Calculated properties

compound, space group, system, theory, remark, result
tetragonal Ti2VO6, P4_2/m, -, r2SCANh, -, cell volume per atom 10.2 Å³/atom
tetragonal Sr3BN3, P4/mmm, -, HSE06, -, computed bandgap energy 1.33 eV
tetragonal BeAl2SiN4, I-4, (110)-oriented surface, r2SCAN+rVV10, may be polar, surface energy per unit area 3.14 J m⁻²
monoclinic C20H56Br, C2, "wavelength: 633, thickness: 10", r²SCAN, -, "minimum plasma energy over polarizations 0.00 eV; Ep,mid/Ep,max of the three principal plasma energies 0.55; photon-energy span of the optically clear window above the lowest-lying plasmon mode 7.80 eV; R(633 nm) 18 %; Q_LSP (−ε′/ε″) at 633 nm 0.00; L* colour parameter 36"
orthorhombic yttrium oxyorthogermanate, Pnma, temperature: 300, "Boltzmann equation in PET-MAD, on a structure that the potential relaxed and DFT didn't", -, "κC/(κP + κC) at 300 K (phonon BTE, ML potential) 7.35 %; four-phonon scattering fraction for heat-carrying phonons at 300 K (BTE, MLIP) 2.7 %; Λ50 at 300 K (phonon BTE, MLIP) 64.9 nm; κL along a at 300 K (MLIP, BTE) 5.74 W m-1 K-1; κL along b at 300 K (BTE, MLIP) 10.71 W m-1 K-1; κL,c(300 K) from MLIP + phonon BTE 6.14 W m-1 K-1"
Y2BiO2, Cmce, (112) surface, r2SCAN+rVV10, -, ionisation energy 3.39 eV
hexagonal Sc2Hf3BP3, P6_3/mcm, -, PBEsol, -, cell volume per atom 15.4 Å³/atom
rhombohedral titanium diselenide, R-3m, -, r2SCAN+D4, -, visible light transmission (VLT) at 10 nm film thickness 62 %; width of the spectral range with hyperbolic behavior 0.00 eV; CIELAB chroma 21; L* colour parameter 62; CIELAB a* 19; b* 8
RaPrCuS3, Cmcm, -, r2SCAN+rVV10, -, enthalpy of formation -1.91 eV atom⁻¹
rhombohedral ScInSe2, R-3m, (0001)-oriented surface, r²SCAN, may be polar, surface energy per unit area 0.49 J m⁻²
monoclinic ordered Sn0.3Ge0.5Si0.2O2, P2, (100)-oriented surface, r²SCAN, -, surface energy per unit area 1.41 J m⁻²
Sc5Ga2Al13, P4/m, -, r²SCAN, -, mass density 3.50 g/cm^3; energy relative to competing phases -2 meV per atom; cohesive energy 4.11 eV atom⁻¹; DOS(EF) 0.29 per eV per atom
monoclinic CAsOF7, Cm, -, r2SCAN+D4, -, mass density 2.98 g/cm^3; energy relative to competing phases 23 meV per atom
tetragonal silver zinc tin sulfide, I-42m, (001)-oriented surface, r²SCAN, -, surface energy per unit area 0.38 J m⁻²
tetragonal AgCuZn2Au2Si2Te8, P-4, "temperature: 600, bands: hse06, carriers: holes, doping: 19", "derived from AMSET without the carriers' screening of phonons (r2SCAN's bands fitted to HSE06's, with spin-orbit coupling), and from the phonons' Boltzmann equation (r2SCAN)", -, peak p-type ZT at 600 K with the lattice thermal conductivity scaled from 300 K 1.48
orthorhombic TaAlSi, Fdd2, -, r²SCAN, -, bulk modulus B 170 GPa